Simulation summary

Within DFT-HSE06, the C_O–Hf_Zr pair in monoclinic zirconium dioxide (charge +3, spin 1/2, on the O site with 3 Zr at a mean 2.09 Å, about C1 symmetry, nucleus: Zr with 7 O at 2.09 to 2.23 Å, 2.92 Å from the atom with the most spin) (remark: the isotropic part is numerically unsure by about 3 MHz; the isotropic part lacks core polarization) is found to have an isotropic ⁹¹Zr hyperfine coupling a of -8.43 MHz.

The N_O–N_O pair in ordered Hf0.5Zr0.5O2 [Pc] (polar orthorhombic phase, Hf and Zr in alternate (001) planes, charge -1, spin 1/2, on the O site with 2 Hf and 1 Zr at a mean 2.11 Å and the O site with 2 Hf and 2 Zr at a mean 2.19 Å, about C1 symmetry, nucleus: Zr with 5 O at 2.06 to 2.29 Å and 2 N at 2.09 to 2.21 Å, 2.21 Å from the atom with the most spin) was studied in DFT-HSE06 (remark: this charge is never the stable one; the isotropic part is numerically unsure by about 3 MHz; the isotropic part lacks core polarization), where its isotropic ⁹¹Zr hyperfine coupling a equals 14.1 MHz.